First-principles data

Sc2Cu3Al (space group P63/mmc) by r²SCAN => plasma frequency ω_p 3.98 eV, Fermi velocity v_F (rms) 3.89 ×10⁵ m/s, resistivity–mean free path product (ρλ) 12.6 ×10⁻¹⁶ Ω m², lowest plasma frequency ω_p 3.78 eV, ω_p,max 4.36 eV, product of bulk resistivity and mean free path (ρ_0λ) along the optimal axis 10.4 ×10⁻¹⁶ Ω m²
Y₂Sn₃ (space group #83) by r²SCAN => plasma frequency ω_p 3.19 eV, Fermi velocity v_F (rms) 4.93 ×10⁵ m/s, resistivity–mean free path product (ρλ) 26.2 ×10⁻¹⁶ Ω m², lowest plasma frequency ω_p 2.53 eV, ω_p,max 3.48 eV, product of bulk resistivity and mean free path (ρ_0λ) along the optimal axis 23.1 ×10⁻¹⁶ Ω m²
CaCu₄Au (space group #216) by r²SCAN => plasma frequency ω_p 5.39 eV, Fermi velocity v_F (rms) 6.08 ×10⁵ m/s, resistivity–mean free path product (ρλ) 12.1 ×10⁻¹⁶ Ω m²
HfZrCSb (space group #186) by r²SCAN => plasma frequency ω_p 5.04 eV, Fermi velocity v_F (rms) 6.14 ×10⁵ m/s, resistivity–mean free path product (ρλ) 12.3 ×10⁻¹⁶ Ω m², lowest plasma frequency ω_p 4.21 eV, ω_p,max 5.41 eV, product of bulk resistivity and mean free path (ρ_0λ) along the optimal axis 10.6 ×10⁻¹⁶ Ω m²